* reaction Ru(cymene)(tmm)* → Ru(cyclo[C(CH(CH3)2)CHCHC(CH2)CHCH])(tmm)* + H* on Ru(0001) precovered with 5.0 O per nm², 1.59 nm² cell, cymene: p-cymene, tmm: trimethylenemethane: harmonic transition-state theory on r2SCAN+rVV10//rev-vdW-DF2 (remark: the same calculation in rev-vdW-DF2 missed its lab check on clean surfaces' barriers; any barrier to entering the layer is left out; may be too fast, as any rise to the separated fragments isn't counted) log10 γ (reaction probability per gas-phase collision with the surface, no blocking by the layer, 300 °C) 0.0